Calculated properties

| formula | space group | case | functional | remark | E_f [eV] |
|---|---|---|---|---|---|
| Si3CGe2 | I-4m2 | neutral C-on-Si antisite (next to 4 Ge), 30-atom cell, from the pure elements | PET-MAD-S 1.6 (machine-learned potential) | - | 1.27 |
| yttrium orthoaluminate | Imma | neutral Vac(Y) center, 40-atom cell, from the pure elements | optB88-vdW | doubtful: it includes the strain energy of another functional's geometry | 13.23 |
| ZrTaIr2Si2 | Pmn21 | neutral Zr(Si) center (next to 4 Ir, 2 Ta and 3 Zr), 24-atom cell, from the pure elements | PBEsol | - | 4.03 |
| cubic strontium titanate | - | neutral Vac(Sr) center, 40-atom cell, from the pure elements | MACE-MPA-0 (machine-learned potential) | - | 7.69 |
| ordered Sc0.5In0.5N | R-3m | neutral Vac(N) center, under +2% of biaxial strain in the (0001) plane ({111} on the underlying cubic axes), 28-atom cell, from the pure elements | PBE | - | 2.46 |
| AgCrS2 | R3m | neutral S vacancy (6-fold site), 28-atom cell, from the pure elements | PBEsol | - | 2.06 |
| MoTe2 | - | neutral Te vacancy (site 2 of 2) in a sheet, 36-atom cell, Te-rich | PET-MAD-S 1.6 (machine-learned potential) | - | 1.91 |
| MgCdZnO3 | P21 | neutral Vac(O) center (next to 1 Cd, 1 Mg and 2 Zn), 24-atom cell, from the pure elements | PBEsol | - | 3.79 |
| InGa2Al2N5 | R3m | neutral Cu(i) center, 30-atom cell, from the pure elements | LAK | doubtful: it includes the strain energy of another functional's geometry | 5.44 |
| Pt3NiSi4 | Pm | neutral Vac(Pt) center (site 3 of 3), 32-atom cell, from the pure elements | PBE | doubtful: it includes the strain energy of another functional's geometry | 1.35 |
| ordered W0.25Mo0.75S2 | Pmm2 | neutral Vac(S) center (site 3 of 4), 24-atom cell, from the pure elements | PBE+D3(BJ) | - | 3.36 |
| MgZn2O3 | P31m | neutral Vac(Zn) center (site 2 of 2), 36-atom cell, from the pure elements | MACE-MPA-0 (machine-learned potential) | - | 4.21 |